Calculated properties

Calculations on intact Si–Si bond close to the SiO2/Si(001) interface (0.2 Å into the amorphous SiO2 from interface 2, total charge 0, reaction: Si-Si + H2O → Si-OH + H-Si) with RPBE (remark: one path at one site in one model; the bonds that change differ from those named; an end point may not be fully relaxed; not checked against measurements) yield an energy of the initial state relative to the neutral site alone and H2O in the gas of 0.40 eV, an energy of the transition state relative to the neutral site alone and H2O in the gas of 2.76 eV and an energy of the final state relative to the neutral site alone and H2O in the gas of 1.08 eV.
Calculations on an O vacancy near the interface of HfO2/SiO2 on Si(001) (model 2) (0.8 Å into the amorphous SiO2 from interface 1, the upper (001) face of Si against SiO2, total charge 0, reaction: Si-Si + H2O → Si-OH + H-Si) with r2SCAN+rVV10 (remark: one path at one site in one model; not checked against measurements) yield an energy of the initial state relative to the neutral site alone and H2O in the gas of -0.41 eV, an energy of the transition state relative to the neutral site alone and H2O in the gas of 0.66 eV and an energy of the final state relative to the neutral site alone and H2O in the gas of -2.10 eV.
Calculations on an O vacancy near the interface of SiO2 on the polar faces of 4H-SiC (0.4 Å into the amorphous SiO2 from interface 2, the C face, (000-1), of 4H-SiC against SiO2, total charge 0, reaction: Si-C + H2O → Si-OH + H-C) with HISS (remark: one path at one site in one model; not checked against measurements) yield an energy of the initial state relative to the neutral site alone and H2O in the gas of 1.04 eV, an energy of the transition state relative to the neutral site alone and H2O in the gas of 1.23 eV and an energy of the final state relative to the neutral site alone and H2O in the gas of -1.95 eV.
With HSE06 hybrid DFT, we obtain for an O vacancy close to the o-Hf0.5Zr0.5O2(100)/a-SiO2 heterointerface (1.8 Å into the amorphous SiO2 from interface 1, total charge 0, reaction: Si-Si + H2O → Si-OH + H-Si) (remark: one path at one site in one model; not checked against measurements) an energy of the initial state relative to the neutral site alone and H2O in the gas of -0.48 eV, an energy of the transition state relative to the neutral site alone and H2O in the gas of 1.74 eV and an energy of the final state relative to the neutral site alone and H2O in the gas of -0.14 eV.
With RPBE, we obtain for regular gallium-oxygen bond near the interface of amorphous HfO2 on amorphous InGa3Zn2O8 (2.2 Å into the amorphous InGa3Zn2O8 from interface 1, total charge 0, reaction: Ga-O + H2O → Ga-OH + H-O) (remark: one path at one site in one model; may include a change elsewhere in the stack; not checked against measurements) an energy of the initial state relative to the neutral site alone and H2O in the gas of 1.00 eV, an energy of the transition state relative to the neutral site alone and H2O in the gas of 1.66 eV and an energy of the final state relative to the neutral site alone and H2O in the gas of 1.07 eV.
With r2SCAN meta-GGA, we obtain for regular zinc-oxygen bond near the interface of amorphous Al2O3 on amorphous InGaZn4O7 (0.1 Å into the amorphous InGaZn4O7 from interface 2, total charge 0, reaction: Zn-O + H2O → Zn-OH + H-O) (remark: one path at one site in one model; the bonds that change differ from those named; an end point may not be fully relaxed; not checked against measurements) an energy of the initial state relative to the neutral site alone and H2O in the gas of 0.14 eV.
With r2SCAN meta-GGA, we obtain for an O vacancy near the interface of SiO2 on Si-strained Si0.75Ge0.25(001) (0.1 Å into the amorphous SiO2 from interface 1, total charge 0, reaction: Si-Si + H2O → Si-OH + H-Si) (remark: one path at one site in one model; not checked against measurements) an energy of the initial state relative to the neutral site alone and H2O in the gas of 0.11 eV, an energy of the transition state relative to the neutral site alone and H2O in the gas of 1.65 eV and an energy of the final state relative to the neutral site alone and H2O in the gas of -1.04 eV.
With RPBE, we obtain for regular zinc-oxygen bond near the interface of amorphous Al2O3 on amorphous InGa3Zn2O8 (1.6 Å into the amorphous InGa3Zn2O8 from interface 1, total charge 0, reaction: Zn-O + H2O → Zn-OH + H-O) (remark: one path at one site in one model; the bonds that change differ from those named; not checked against measurements) an energy of the initial state relative to the neutral site alone and H2O in the gas of 0.52 eV, an energy of the transition state relative to the neutral site alone and H2O in the gas of 1.22 eV and an energy of the final state relative to the neutral site alone and H2O in the gas of 0.75 eV.